Simulation summary

Sr2PtZn3 in Fmmm, No. 69 was studied in r2SCAN, where its bare Drude plasma energy equals 4.72 eV, its lowest of the three principal unscreened plasma energies equals 3.37 eV, its position of the lowest plasmon resonance equals 6.83 eV, its localized surface plasmon resonance quality factor −ε1/ε2 at 633 nm equals 1.2, its solar absorptance αs (opaque) equals 32 % and its luminous transmittance T_lum for a 10 nm thin film equals 48 %. Within r2SCAN, ThSc3Ru4 in R-3m, No. 166 is found to have a bare Drude plasma energy of 3.84 eV, a lowest of the three principal unscreened plasma energies of 3.76 eV, a position of the lowest plasmon resonance of 12.09 eV, a solar absorptance αs (opaque) of 43 %, a luminous transmittance T_lum for a 10 nm thin film of 26 % and a width of the energy range where the principal components of Re ε differ in sign of 0.00 eV. Within r2SCAN, Ca2AgGa3 in Fmmm, No. 69 is found to have a bare Drude plasma energy of 4.64 eV, a lowest of the three principal unscreened plasma energies of 4.03 eV, a position of the lowest plasmon resonance of 12.24 eV, a localized surface plasmon resonance quality factor −ε1/ε2 at 633 nm of 0.27, a solar absorptance αs (opaque) of 38 % and a luminous transmittance T_lum for a 10 nm thin film of 31 %. Tb4MgIr in F-43m, No. 216 was studied in r2SCAN, where its bare Drude plasma energy equals 1.55 eV, its position of the lowest plasmon resonance equals 12.65 eV, its solar absorptance αs (opaque) equals 41 %, its luminous transmittance T_lum for a 10 nm thin film equals 21 % and its average interband contribution to Im(ε) in the 800–2500 nm range equals 42. Pt4AlSi in P4/mmm, No. 123 was studied in r2SCAN, where its bare Drude plasma energy equals 6.33 eV, its position of the lowest plasmon resonance equals 20.51 eV, its localized surface plasmon resonance quality factor −ε1/ε2 at 633 nm equals 0.35, its solar absorptance αs (opaque) equals 34 %, its luminous transmittance T_lum for a 10 nm thin film equals 20 % and its width of the energy range where the principal components of Re ε differ in sign equals 0.00 eV. Sc2IrPd3Si4 in P-4m2, No. 115 was studied in r2SCAN, where its bare Drude plasma energy equals 4.43 eV, its lowest of the three principal unscreened plasma energies equals 4.37 eV, its position of the lowest plasmon resonance equals 18.82 eV, its solar absorptance αs (opaque) equals 45 %, its luminous transmittance T_lum for a 10 nm thin film equals 24 % and its width of the energy range where the principal components of Re ε differ in sign equals 0.00 eV. YAg2Zn2 in C2/m, No. 12 was studied in r2SCAN, where its bare Drude plasma energy equals 5.03 eV, its lowest of the three principal unscreened plasma energies equals 4.35 eV, its position of the lowest plasmon resonance equals 10.86 eV, its localized surface plasmon resonance quality factor −ε1/ε2 at 633 nm equals 0.23, its solar absorptance αs (opaque) equals 38 % and its luminous transmittance T_lum for a 10 nm thin film equals 29 %. Within r2SCAN, SrLa2Cu2 in P4/mbm is found to have a bare Drude plasma energy of 2.80 eV, a lowest of the three principal unscreened plasma energies of 2.61 eV, a position of the lowest plasmon resonance of 10.13 eV, a localized surface plasmon resonance quality factor −ε1/ε2 at 633 nm of 0.44, a solar absorptance αs (opaque) of 39 % and a luminous transmittance T_lum for a 10 nm thin film of 36 %. Within r2SCAN, Sr4Mg3Ag2 in C2/m, No. 12 is found to have a bare Drude plasma energy of 3.33 eV, a lowest of the three principal unscreened plasma energies of 2.91 eV, a position of the lowest plasmon resonance of 5.01 eV, a localized surface plasmon resonance quality factor −ε1/ε2 at 633 nm of 1.3, a solar absorptance αs (opaque) of 28 % and a luminous transmittance T_lum for a 10 nm thin film of 48 %. SrPtAs in P-6m2, No. 187 was studied in r2SCAN, where its bare Drude plasma energy equals 4.88 eV, its lowest of the three principal unscreened plasma energies equals 2.09 eV, its position of the lowest plasmon resonance equals 1.07 eV, its interband absorption onset energy equals 1.06 eV, its photon-energy span of the clear window above the plasmon equals 0.00 eV and its localized surface plasmon resonance quality factor −ε1/ε2 at 633 nm equals 0.92. Within r2SCAN, SrMgPdZn2 in Imm2, No. 44 is found to have a bare Drude plasma energy of 5.38 eV, a lowest of the three principal unscreened plasma energies of 4.88 eV, a position of the lowest plasmon resonance of 10.32 eV, a localized surface plasmon resonance quality factor −ε1/ε2 at 633 nm of 1.6, a solar absorptance αs (opaque) of 24 % and a luminous transmittance T_lum for a 10 nm thin film of 37 %. Within r2SCAN, SrPd5Au7 in Imm2, No. 44 is found to have a bare Drude plasma energy of 4.34 eV, a lowest of the three principal unscreened plasma energies of 4.14 eV, a localized surface plasmon resonance quality factor −ε1/ε2 at 633 nm of 0.35, a solar absorptance αs (opaque) of 37 %, a luminous transmittance T_lum for a 10 nm thin film of 32 % and a width of the energy range where the principal components of Re ε differ in sign of 0.00 eV.